Crystal, Space group, Method, Energy relative to the composition-weighted average of Ga4Al2AsSb5 and In4Al2AsSb5 in their C2 forms [meV/atom]
In3GaAl2AsSb5, "P1, #1", PBEsol, 1.149